Calculated properties

Q: What does DFT (r2SCAN) give for InI3 (P-3) (temperature: 150)?
A: The c-axis lattice thermal conductivity at 150 K from the Boltzmann transport equation with r2SCAN is 0.72 W m-1 K-1.

Task: estimate the DFT (PBEsol) result for TiWC2 (R-3m).
Answer: logarithmically averaged phonon energy ħω_log 20.8 meV, London penetration depth λL in the clean limit 47 nm, superconducting coherence length in the clean limit 58 nm, relative spread of the superconducting gap Δk across the Fermi surface 52 % and λ⟨ω²⟩ 1101 meV²

Q: What does phonons alone in r²SCAN, at 300 K give for ScHfN2 (Pmmn)?
A: The electron mean free path λ at 300 K (r2SCAN) is 9.5 nm.

Task: estimate the r²SCAN+D4 result for GeBr2 (R-3m).
Answer: ρ 4.32 g/cm³ and signed distance to the hull of all other phases (positive above) 28 meV/atom

Task: estimate the strained cells' levels (r²SCAN, without spin-orbit coupling) result for Ge4Te3Se (R3m) (temperature: 900, bands: hse06, carriers: electrons, doping: 19).
Answer: deformation potential Ξ of the conduction band 2.9 eV

Q: What does r²SCAN+rVV10 give for Rb6PdH2 (C2/m)?
A: The formation energy from the elements is -0.11 eV per atom.

Q: What does DFT (r2SCAN) give for YHfOF5 (Pmc21)?
A: The formation energy from the elements is -4.14 eV per atom.

Q: What does r²SCAN, quasi-harmonic to first order give for BeGa2O4 (I-42d)?
A: The mean linear thermal expansion coefficient at 300 K from r2SCAN is 3.0 10⁻⁶/K, the r2SCAN average linear TEC in the range 300–1000 K is 4.9 10⁻⁶/K, the r2SCAN Grüneisen parameter γ at 300 K is 0.47, the αV BT (300 K, r²SCAN) is 1.30 MPa/K, the r2SCAN lattice thermal expansion coefficient (1/a)(da/dT) at 300 K is 2.8 10⁻⁶/K and the αb (300 K, r2SCAN) is 2.8 10⁻⁶/K.

Q: What does DFT (r2SCAN) give for MgZnSiO4 (R3)?
A: The atomic volume is 12.4 Å³ per atom.

Task: estimate the hybrid DFT (HSE06) result for pyrochlore Nd2Sn2O7 (remark: 4f levels left out).
Answer: theoretical direct gap Eg^dir 4.44 eV and theoretical energy gap including spin-orbit interaction 4.43 eV
Experiment gives it a band gap of 3.5 eV (pyrochlore).

Q: What does rev-vdW-DF2 give for TiSCl (Pmmn)?
A: The formation energy from the elements is -1.66 eV per atom.

Task: estimate the r²SCAN+rVV10 with the gap of HSE06, with independent particles result for Ag2CuTaSe4 (P-42m) (gap: HSE06, wavelength: 198, period: 100, width: 30, height: 150).
Answer: film RI at 198 nm 2.03 and optical constant k of the film at 198 nm 1.17